Computed values

| crystal | symmetry | theory | energy of mixing from ScGaNb2O8 and AlGaNb2O8 in the P-1 structure [meV/atom] |
|---|---|---|---|
| Nb4Ga2AlScO16 | P1 | PBEsol | 4.845 |